Q: What does DFT (PBEsol) give for tetragonal Mg₃SeTe₂ (I-4m2)?
A: The mean atomic volume is 30.8 A^3/atom.

Q: What does DFT (r2SCAN) give for hexagonal intermetallic ScNiZn₄ (P-6m2)?
A: The c-axis resistivity–mean free path product is 10.84 10⁻¹⁶ Ω m².